Simulation summary

- MgHf3Fe8 (R3m): r2SCAN unscreened plasma frequency 2.76 eV, rms electron group velocity at E_F 2.59 ×10⁵ m/s, λ × ρ_0 20.8 ×10⁻¹⁶ Ω m², ω_p,min 2.33 eV, maximum Drude plasma frequency 2.95 eV, ρ_0λ along the best axis 18.6 ×10⁻¹⁶ Ω m²
- HfRhGa (P-62m): r2SCAN unscreened plasma frequency 2.64 eV, rms electron group velocity at E_F 2.41 ×10⁵ m/s, λ × ρ_0 20.3 ×10⁻¹⁶ Ω m², ω_p,min 2.29 eV, maximum Drude plasma frequency 3.23 eV, ρ_0λ along the best axis 14.5 ×10⁻¹⁶ Ω m²
- Mg3Ga (P63/mmc): r2SCAN unscreened plasma frequency 6.84 eV, rms electron group velocity at E_F 9.07 ×10⁵ m/s, λ × ρ_0 10.4 ×10⁻¹⁶ Ω m², ω_p,min 6.74 eV, maximum Drude plasma frequency 7.03 eV, ρ_0λ along the best axis 9.86 ×10⁻¹⁶ Ω m²
- Mg5Ag2In (I4/mcm): r2SCAN unscreened plasma frequency 5.02 eV, rms electron group velocity at E_F 8.23 ×10⁵ m/s, λ × ρ_0 17.2 ×10⁻¹⁶ Ω m², ω_p,min 5.02 eV, maximum Drude plasma frequency 5.03 eV, ρ_0λ along the best axis 17.1 ×10⁻¹⁶ Ω m²
- Zr5ZnBi3 (P63/mcm): r2SCAN unscreened plasma frequency 2.40 eV, rms electron group velocity at E_F 3.34 ×10⁵ m/s, λ × ρ_0 30.5 ×10⁻¹⁶ Ω m², ω_p,min 2.33 eV, maximum Drude plasma frequency 2.54 eV, ρ_0λ along the best axis 28.9 ×10⁻¹⁶ Ω m²
- Ce2Sb (I4/mmm): r2SCAN+rVV10 unscreened plasma frequency 2.39 eV, rms electron group velocity at E_F 2.35 ×10⁵ m/s, λ × ρ_0 24.2 ×10⁻¹⁶ Ω m², ω_p,min 1.19 eV, maximum Drude plasma frequency 2.80 eV, ρ_0λ along the best axis 18.3 ×10⁻¹⁶ Ω m²
- NbV2Au2 (I4/mmm): r2SCAN unscreened plasma frequency 3.27 eV, rms electron group velocity at E_F 3.41 ×10⁵ m/s, λ × ρ_0 16.7 ×10⁻¹⁶ Ω m², ω_p,min 2.76 eV, maximum Drude plasma frequency 3.49 eV, ρ_0λ along the best axis 14.3 ×10⁻¹⁶ Ω m²
- CaMg5Ni2 (Immm): r2SCAN unscreened plasma frequency 5.08 eV, rms electron group velocity at E_F 5.95 ×10⁵ m/s, λ × ρ_0 12.5 ×10⁻¹⁶ Ω m², ω_p,min 4.81 eV, maximum Drude plasma frequency 5.23 eV, ρ_0λ along the best axis 11.7 ×10⁻¹⁶ Ω m²
- NiRh2Al3 (P4/mmm): r2SCAN unscreened plasma frequency 4.96 eV, rms electron group velocity at E_F 5.06 ×10⁵ m/s, λ × ρ_0 12.8 ×10⁻¹⁶ Ω m², ω_p,min 4.42 eV, maximum Drude plasma frequency 5.20 eV, ρ_0λ along the best axis 12.1 ×10⁻¹⁶ Ω m²
- Co2NiRh (Pmma): r2SCAN unscreened plasma frequency 5.83 eV, rms electron group velocity at E_F 3.99 ×10⁵ m/s, λ × ρ_0 7.30 ×10⁻¹⁶ Ω m², ω_p,min 5.69 eV, maximum Drude plasma frequency 6.03 eV, ρ_0λ along the best axis 6.57 ×10⁻¹⁶ Ω m²
- Zr3Ir2Zn3 (P-62m): r2SCAN unscreened plasma frequency 3.97 eV, rms electron group velocity at E_F 4.49 ×10⁵ m/s, λ × ρ_0 15.1 ×10⁻¹⁶ Ω m², ω_p,min 3.03 eV, maximum Drude plasma frequency 5.37 eV, ρ_0λ along the best axis 9.07 ×10⁻¹⁶ Ω m²
- Ti6TaIr5 (Immm): r2SCAN unscreened plasma frequency 3.90 eV, rms electron group velocity at E_F 4.45 ×10⁵ m/s, λ × ρ_0 14.8 ×10⁻¹⁶ Ω m², ω_p,min 2.95 eV, maximum Drude plasma frequency 5.27 eV, ρ_0λ along the best axis 8.18 ×10⁻¹⁶ Ω m²
- Y2Rh2Cu (C2/c): r2SCAN unscreened plasma frequency 3.33 eV, rms electron group velocity at E_F 4.22 ×10⁵ m/s, λ × ρ_0 20.3 ×10⁻¹⁶ Ω m², ω_p,min 3.06 eV, maximum Drude plasma frequency 3.53 eV, ρ_0λ along the best axis 18.1 ×10⁻¹⁶ Ω m²
- Ba2Ag3Sn6 (P-62m): r2SCAN unscreened plasma frequency 2.95 eV, rms electron group velocity at E_F 5.12 ×10⁵ m/s, λ × ρ_0 32.2 ×10⁻¹⁶ Ω m², ω_p,min 2.67 eV, maximum Drude plasma frequency 3.44 eV, ρ_0λ along the best axis 23.6 ×10⁻¹⁶ Ω m²
- Fe2Ni8In (C2/m): r2SCAN unscreened plasma frequency 5.13 eV, rms electron group velocity at E_F 4.22 ×10⁵ m/s, λ × ρ_0 11.3 ×10⁻¹⁶ Ω m², ω_p,min 4.92 eV, maximum Drude plasma frequency 5.43 eV, ρ_0λ along the best axis 9.62 ×10⁻¹⁶ Ω m²
- Ag4ZnGa7 (P-3m1): r2SCAN unscreened plasma frequency 7.35 eV, rms electron group velocity at E_F 11.0 ×10⁵ m/s, λ × ρ_0 10.5 ×10⁻¹⁶ Ω m², ω_p,min 5.56 eV, maximum Drude plasma frequency 8.10 eV, ρ_0λ along the best axis 8.85 ×10⁻¹⁶ Ω m²